Formula & Symmetry & System & Method & Electronic density of states near the Fermi level (within about 0.2 eV) [states/eV per atom] & Average electron speed at the Fermi level [10⁵ m/s] \\
\hline
NbPt & P6$_3$/mmc, No. 194 & same cell size and shape as NbCu & revPBE & 0.961 & 3.655 \\